DFT results

## orthorhombic VWNbC3 (space group Imm2, No. 44)
DFT-HSE06 results
theoretical E_gap: 0.0 eV

## half-Heusler HfIrBi (space group F-43m, No. 216)
DFT (LDA) results
volume per atom: 21 Å³/atom

## tetragonal Mn4CoPd (space group P4/mmm, No. 123)
DFT-PBEsol results
remark: doubtful
volume per atom: 12 Å³/atom

## LaCoO3 (space group R-3c)
DFT-PBEsol results
density of electronic states g(E) within roughly 0.4 eV on either side of the Fermi level: 0.683 states/eV per atom